Simulation summary

According to r²SCAN, AgAu4AlSn2 in Pmm2 has a mean atomic volume of 19.6 Å³/atom. At the r²SCAN level, Bi1 Sb1 Ti2 Zr2 in I4mm shows a mean atomic volume of 21.2 Å³/atom.